DFT results

r²SCAN gives Y2Ge2O7 (space group #15) an average distance from the Y site to its 5 nearest neighbors of 2.259 angstrom.